SiO<sub>2</sub>(101) [I-42d]/BN(0001) [P6<sub>3</sub>/mmc] | r2SCAN+rVV10 | work of separation per unit area: 0.17 J/m^2 | shortest interatomic distance across the interface: 2.68 Å | interface dipole: -0.05 eV
pyrite iron(II) disulfide (space group No. 205), holes | HSE06 + SOC | S at carrier concentration 1e+18 cm⁻³ and T = 600 K: 906 μV K⁻¹ | S at carrier concentration 1e+19 cm⁻³ and T = 600 K: 708 μV K⁻¹ | S at carrier concentration 1e+20 cm⁻³ and T = 600 K: 510 μV K⁻¹ | S at carrier concentration 1e+21 cm⁻³ and T = 600 K: 314 μV K⁻¹
Fr<sub>2</sub>VCl<sub>6</sub> (space group No. 139) | r2SCAN+U+rVV10 | Curie point: 1.5 K | mean-field transition temperature T<sub>MF</sub>: 2.1 K | Curie–Weiss temperature: 2.1 K | spin-wave bandwidth: 2.8 meV | spin wave stiffness parameter D<sub>sw</sub>: 6.6 meV Å² | exchange stiffness A: 0.01 pJ/m
NiIr<sub>2</sub>F<sub>9</sub> (space group No. 150) | r2SCAN+U | principal EFG component V<sub>zz</sub> at the Ir site: 17.0 ×10²¹ V/m² | asymmetry parameter η of the Ir EFG tensor: 0.00
Rb<sub>3</sub>HgNi<sub>2</sub>F<sub>9</sub> (space group No. 164) | r2SCAN+U | absolute value of the nuclear quadrupole coupling constant of nickel: 0.047 MHz | highest pure quadrupole resonance frequency of nickel: 0.024 MHz
Sc<sub>4</sub>Rh<sub>3</sub>Ir (space group No. 139) | DFT (r2SCAN) | absolute value of the nuclear quadrupole coupling constant of iridium: 14.8 MHz | highest pure quadrupole resonance frequency of iridium: 7.41 MHz
Sc6PdSn2 (space group P-62m) | DFT (r2SCAN) | spin wave stiffness parameter D<sub>sw</sub>: 823 meV Å² | exchange stiffness A: 6.4 pJ/m
hexagonal GST124 (space group No. 166), holes | r2SCAN + SOC (remark: The undoped crystal's own electrons and holes change the coefficient by 10 μV/K or more up to 10¹⁸ per cm³ at 300 K, up to 10¹⁹ at 600 K and up to 10²⁰ at 900 K, and the second set's often at heavier doping and lower temperature too. Those values hang on the gap, and on giving electrons and holes the same relaxation time. r2SCAN usually makes a gap too narrow. HSE06 gives these bands a gap of 0.21 eV) | S at carrier concentration 1e+18 cm⁻³ and T = 900 K: 43 μV K⁻¹
Hf<sub>3</sub>Zr<sub>2</sub>Pt<sub>3</sub> (space group No. 193) | DFT (r2SCAN) | principal EFG component V<sub>zz</sub> at the Hf site: -16.9 ×10²¹ V/m² | asymmetry parameter η of the Hf EFG tensor: 0.00 | highest pure quadrupole resonance frequency of hafnium: 295 MHz
PdIrO<sub>4</sub> (space group No. 109), 193Ir Mössbauer spectrum | DFT (r2SCAN) | ΔE<sub>Q</sub>(Ir): -3.34 mm/s | principal EFG component V<sub>zz</sub> at the Ir site: -20.3 ×10²¹ V/m² | asymmetry parameter η of the Ir EFG tensor: 0.64
La<sub>2</sub>PdPtAl<sub>2</sub> (space group No. 26) | DFT (r2SCAN) | principal EFG component V<sub>zz</sub> at the Pt site: 39.1 ×10²¹ V/m² | asymmetry parameter η of the Pt EFG tensor: 0.12
AgBiSnS3 (space group P21/m) | r2SCAN + SOC (remark: The undoped crystal's own electrons and holes change the coefficient by 10 μV/K or more up to 10¹⁸ per cm³ at 900 K, and the second set's often at heavier doping and lower temperature too. Those values hang on the gap, and on giving electrons and holes the same relaxation time. r2SCAN usually makes a gap too narrow. HSE06 gives these bands a gap of 1.23 eV) | Seebeck coefficient α without doping (third most conductive axis, T = 600 K): -12 μV K⁻¹
Sr<sub>2</sub>CaPt (space group No. 63) | r2SCAN+rVV10 | principal EFG component V<sub>zz</sub> at the Pt site: 8.60 ×10²¹ V/m² | asymmetry parameter η of the Pt EFG tensor: 0.94
Bi<sub>2</sub>In<sub>4</sub>S<sub>9</sub>(001) [P2<sub>1</sub>/m] deposited on SnO(001) [P4/nmm] | r2SCAN+rVV10 with HSE06 band edges (remark: this method missed its lab check) | conduction band offset of the film with respect to the substrate: 0.72 eV
BaMnPtO<sub>6</sub> (space group No. 149) | DFT (r2SCAN) | root mean square atomic displacement (O, ∥ c, 298 K): 0.103 Å | rms thermal displacement of O atoms normal to the c axis at 298 K: 0.094 Å
Ti<sub>2</sub>W<sub>2</sub>Mn (space group No. 139) | r2SCAN + SOC | magnetocrystalline anisotropy K: 1.09 MJ/m³